Calculated properties

formula & symmetry & case & theory & remark & density of electronic states g(E) within roughly 0.2 eV on either side of the Fermi level [states/eV per atom] \\
\hline
PtCdC2 & P4/nmm & - & PBE & doubtful & 0.059 \\
BaSnSTe & Pmm2 & on the lattice of BaNiSTe & PBE & - & 0.343 \\